At the PBE level, Li7Au2N3 [R-3m] shows a volume of 12 Å³ per atom.
According to HSE06, Si_P in trigonal GaP [P3m1] (1 out of 18) has a calculated widest gap near the Fermi level of 1.566 eV, a calculated gap between filled and empty levels of 0.000 eV and a largest spin moment on one atom of 0.075 μB. Experimentally, undoped GaP (zincblende, F-43m) has a band gap of 2.27 eV (300 K, indirect).
At the PBE+D3(BJ) level, Co_In in rhombohedral GaInSe₂ [R3m] (1 out of 7) shows a largest spin moment on one atom of 1.690 μB.
At the PBE level, MgZnCd6S3Se5 [Cm] shows a hole mass (harmonic mean over directions) of 0.309 m_e and an energy of mixing from Mg2Cd6S3Se5 and Zn2Cd6S3Se5 in the Cm structure of -0.255 meV/atom.